Calculated properties

According to r²SCAN ΔSCF on r²SCAN+rVV10 geometries, a surface Hf atom (bonded to 6 O, and to Cl of the adsorbate; 3.1 Å below the adsorbate-free surface's top heavy atom) beside intact adsorbed SiCl4 on OH-terminated amorphous HfO2 (6.7 OH nm⁻²) (θ = 0.84 nm⁻²) (remark: its lab check passed, but had no case like this; one small patch, and a learned potential made the glass; at best metastable, as a reacted form is lower; less sure for a transition metal in a compound) has a Hf 4f7/2 binding energy shift relative to the substrate peak of 0.56 eV, an initial-state component of the Hf 4f7/2 binding energy shift with respect to the substrate line of 0.53 eV and a final-state (screening) contribution to the Hf 4f7/2 binding energy shift from the substrate line of 0.03 eV.